First-principles data

[rev-vdW-DF2] O₃(ads) → O₂(ads) + O(ads) on Ru(101̄5) with 1.2 nm⁻² of preadsorbed 2,4-dimethylpentadienyl, 1.69 nm² cell, dmpd: 2,4-dimethylpentadienyl (remark: this method missed its lab check on clean surfaces' barriers; an adsorbed state may be short-lived; it may split as it lands; no saddle was found on the path): energy of the proposed path's top above the adsorbed reactant = 0.00 eV, energy of the proposed path's top above the separately adsorbed products = 3.34 eV
[RPBE//rev-vdW-DF2] reaction Ni(CO)* → Ni* + CO* on Ni-terminated δ-Ni2Si(100) (axes b < a < c) precovered with 5.7 CO per nm², periodic surface cell of 1.05 square nanometres (remark: the surface itself rearranges; no saddle, and the path may rise further): energy of the proposed path's top above the adsorbed reactant = 0.90 eV
[RPBE//rev-vdW-DF2] *IrH(PF₃)₄ → *Ir(PF₃)₄ + *H on PF₃*-precovered Ir(111), 1.9 PF₃* nm⁻², periodic surface cell of 1.61 square nanometres (remark: an adsorbed state may be short-lived; only a state on top of the layer, and a chemisorbed one may have been missed; no saddle, as the path falls straight to the products; further bonds break past the saddle; the reactant is unbound in this method, so this means little): energy of the proposed path's top above the adsorbed reactant = 1.39 eV
[rev-vdW-DF2] reaction Al(CH₃)₂Cl* → Al(CH₃)₂* + Cl* on Al/Ni-terminated NiAl(110) precovered with 7.5 Cl per nm², periodic surface cell of 0.94 square nanometres (remark: this method missed its lab check on clean surfaces' barriers; the layer rearranges into a higher form than its reference, and a lower one may exist; an adsorbed state may be short-lived; no saddle was found on the path): energy of the proposed path's top above the adsorbed reactant = 0.86 eV
[optB88-vdW//rev-vdW-DF2] NiSi(010) surface step SiHF(ad) → SiH(ad) + F(ad) (Ni/Si-terminated, cell edges b < a < c) (remark: the same calculation in rev-vdW-DF2 missed its lab check; the barrier may be far too high, as the top wasn't joined to the reactant; no saddle, as the path falls straight to the products): energy of the proposed path's top above the adsorbed reactant = 0.40 eV
[RPBE//rev-vdW-DF2] the reaction SiCl2F* → SiCl2* + F* on Si/Ti-terminated C54-TiSi2(131) (axes a < b < c) (remark: no saddle, as the path falls straight to the products; further bonds break past the saddle): energy of the proposed path's top above the adsorbed reactant = 0.12 eV
[RPBE//rev-vdW-DF2] the reaction MoCp2Cl2* → MoCpCl2* + (Cp)* on Mo(110) precovered with 9.1 CO per nm², 1.75 nm² cell (remark: an adsorbed state may be short-lived; the barrier may be far too high, as the path may not begin at the reactant's lowest pose; no saddle, and the path may rise further; the reactant is unbound in this method, so this means little): energy of the proposed path's top above the adsorbed reactant = 0.75 eV